Crystal & Space group & Case & Theory & Remark & Result \\
\hline
BaCaOS & P6₃mc, #186 & - & DFT-HSE06 & doubtful & hole mass (harmonic mean over directions) 2.631 m_e \\
Ag₂ZnSiSSe₃ & Cm, #8 & biaxial ε∥ = -2.4%, (100) plane & DFT-HSE06 & - & volume 23 Å³/atom \\